DFT results

TiZrGe (I4/mmm) was studied in optB88-vdW, where its density of electronic states g(E) within roughly 0.2 eV on either side of the Fermi level equals 0.983 states/eV per atom and its energy relative to the P-62m phase equals 10.00 meV per atom. Within PET-OMat-S (machine-learned potential), Al<sub>2</sub>AgNi (R3m) is found to have a lowest Γ-point phonon frequency excluding acoustic modes (imaginary reported as negative) of 78.24 1/cm.